Simulation summary

We ran GAM on substitutional bismuth on the tin site in Pd3 S2 Sn2 (space group I2$_{1}$3) (1 in 8) and found that its substitution energy is 0.09 eV.
We ran PBEsol on substitutional arsenic on the sulfur site (site 4 of 4) in Ag1 S2 (space group Cc) (1 in 24) and found that its substitution energy is 1.05 eV.
When N substituting for C in Sc3C2 (space group P-3m1) (1 in 14) is calculated with PBEsol, the substitution energy is -3.19 eV.
When substitutional bismuth on the cadmium site in Cd1 Se1 (space group Fm-3m) (1 in 16) is calculated with mBEEF (remark: doubtful), the substitution energy is 0.31 eV.
We ran PBEsol on substitutional silicon on the germanium site in Ge1 Sb2 Ti5 (space group C2/c) (1 in 4) and found that its substitution energy is -0.34 eV.
We ran HSE06 on substitutional tin on the germanium site in Ge1 Si7 (space group P-4m2) (1 in 4) (remark: doubtful: it includes the strain energy of another functional's geometry) and found that its substitution energy is 0.61 eV.
When Ga substituting for Mn in CsLiMnTe2 (space group I-4m2) (1 in 5) is calculated with r2SCAN+rVV10 (remark: not the ground state), the substitution energy is 1.06 eV.
We ran r2SCAN on substitutional iron on the copper site (4-fold site) in Al4 Cu3 La2 Pd1 (space group C222) (1 in 9) (remark: doubtful: it includes the strain energy of another functional's geometry) and found that its substitution energy is 0.92 eV.
When Cr substituting for Ga (site 1 of 2) in gamma-GaSe (space group R3m) (1 in 14) is calculated with HSE06+D3(BJ) (remark: doubtful: it includes the strain energy of another functional's geometry), the substitution energy is 1.42 eV.
We ran TM on substitutional gold on the tin site in fluorite-type PtSn$_{2}$ (space group Fm-3m) (1 in 16) (remark: doubtful: it includes the strain energy of another functional's geometry) and found that its substitution energy is 0.58 eV.
We ran optPBE-vdW on substitutional manganese on the copper site in Ag1 Cu4 Gd1 (space group F-43m) (1 in 16) (remark: doubtful: it includes the strain energy of another functional's geometry) and found that its substitution energy is 0.64 eV.
We ran HSE06 on substitutional antimony on the arsenic site (site 3 of 3) in As4 Au1 Cu3 La2 (space group C222) (1 in 12) and found that its substitution energy is 0.17 eV.